{"formula": "rubidium tetrabromozincate", "sg": "P21/c, No. 14", "xc": "r2SCAN and r2SCAN+rVV10", "max. polar LO freq. [cm⁻¹]": 243}
{"formula": "γ-aluminum oxyhydroxide", "sg": "Cmc21, No. 36", "xc": "r2SCAN and r2SCAN+rVV10", "max. polar LO freq. [cm⁻¹]": 3410}
{"formula": "Mn2SiSe4", "sg": "Pnma, No. 62", "xc": "r2SCAN and PBEsol+U", "max. polar LO freq. [cm⁻¹]": 455}
{"formula": "ZnMgS2", "sg": "P-4m2, No. 115", "xc": "r2SCAN meta-GGA", "max. polar LO freq. [cm⁻¹]": 423}